With PBEsol on r2SCAN geometries, we obtain for V solute in orthorhombic dinickel silicide in Pnma (chemical potentials bounded by the elemental phases or spontaneous vacancy formation, competing compounds not considered) (remark: not checked against measurements) an activation energy for interstitial diffusion at equilibrium under Ni-rich conditions, referenced to the most stable site of 4.91 eV and an activation energy for interstitial diffusion at equilibrium under Si-rich conditions, referenced to the most stable site of 4.90 eV.
With PBEsol on r2SCAN geometries, we obtain for dissolved Os in NbN in P-6m2 (rich limits set by the pure elements or spontaneous vacancies, ignoring other compounds) (remark: not checked against measurements) an activation energy for interstitial diffusion at equilibrium under Nb-rich conditions, referenced to the most stable site of 8.76 eV and an activation energy for interstitial diffusion at equilibrium under N-rich conditions, referenced to the most stable site of 11.42 eV.
With RPBE on r2SCAN geometries, we obtain for Sn solute in cubic titanium(IV) carbide in Fm-3m (chemical potentials bounded by the elemental phases or spontaneous vacancy formation, competing compounds not considered) (remark: not checked against measurements) an activation energy for interstitial diffusion at equilibrium under Ti-rich conditions, referenced to the most stable site of 8.58 eV and an activation energy for interstitial diffusion at equilibrium under C-rich conditions, referenced to the most stable site of 9.09 eV.
Calculations on Ag solute in cubic zirconium(IV) carbide in Fm-3m (chemical potentials bounded by the elemental phases or spontaneous vacancy formation, competing compounds not considered) with optB86b-vdW on r2SCAN geometries (remark: not checked against measurements) yield an activation energy for interstitial diffusion at equilibrium under Zr-rich conditions, referenced to the most stable site of 6.58 eV and an activation energy for interstitial diffusion at equilibrium under C-rich conditions, referenced to the most stable site of 5.39 eV.
With PBEsol on r2SCAN geometries, we obtain for Ir solute in orthorhombic zirconium disilicide in Cmcm (chemical potentials bounded by the elemental phases or spontaneous vacancy formation, competing compounds not considered) (remark: not checked against measurements) an activation energy for interstitial diffusion at equilibrium under Zr-rich conditions, referenced to the most stable site of 3.42 eV and an activation energy for interstitial diffusion at equilibrium under Si-rich conditions, referenced to the most stable site of 3.15 eV.
Calculations on Na solute in cubic tantalum(IV) carbide in Fm-3m (chemical potentials bounded by the elemental phases or spontaneous vacancy formation, competing compounds not considered) with optB86b-vdW on r2SCAN geometries (remark: not checked against measurements) yield an activation energy for interstitial diffusion at equilibrium under Ta-rich conditions, referenced to the most stable site of 9.60 eV and an activation energy for interstitial diffusion at equilibrium under C-rich conditions, referenced to the most stable site of 10.19 eV.
Calculations on Sn solute in hexagonal tantalum(III) nitride in P-6m2 (chemical potentials bounded by the elemental phases or spontaneous vacancy formation, competing compounds not considered) with RPBE on r2SCAN geometries (remark: not checked against measurements; this route is in doubt) yield an activation energy for interstitial diffusion at equilibrium under Ta-rich conditions, referenced to the most stable site of 13.16 eV and an activation energy for interstitial diffusion at equilibrium under N-rich conditions, referenced to the most stable site of 15.05 eV.